DFT results

| Formula | Symmetry | Case | Theory | Remark | Result |
|---|---|---|---|---|---|
| Pd5Sn | Cmmm | - | r2SCAN | - | bulk modulus 172 GPa |
| YRuSi | Pnma | - | r2SCAN | - | net magnetic moment μ 0.00 μB per atom |
| Na2Sn(SH)6 | R-3 | - | HSE06 | - | calculated E_g 3.27 eV |
| Ta3Pd4 | P4/mmm | - | r2SCAN | - | modulus of elasticity in shear 62 GPa; Young's modulus 170 GPa |
| NbIrPt6B | P4/mcc | (102) facet | r2SCAN+rVV10 | - | work function φ 5.37 eV |
| Tb6HgSe4 | Cmcm | - | r2SCAN+rVV10 | another defect is cheaper | minimum site-exchange energy of two unlike atoms 3.40 eV |
| Hf6IrGa2 | P-62m | - | r2SCAN | - | formation enthalpy -0.54 eV/atom |
| BiCdO2Cl | P4mm | - | r2SCAN+rVV10 | - | bulk modulus 61 GPa |
| Zr3Ge2Sb4 | Pmm2 | (001) surface, slab: large | RPBE | - | energy of hydrogen adsorption with the revised Perdew–Burke–Ernzerhof (RPBE) functional 0.05 eV |
| Ir2Nb9N8 | R3m | - | r2SCAN | - | average volume per atom 11.6 Å3/atom |
| YAu3Zn2 | Pmmn | - | r2SCAN | - | density 12.26 g cm⁻³; formation energy ΔE_cp relative to the most competing phases 2 meV per atom; cohesion energy 3.47 eV/atom; D(E_F) 0.44 per eV per atom |
| Be4PoTe3 | P-43m | (221) facet | r2SCAN+rVV10 | may be polar | E_surf 0.83 J m-2 |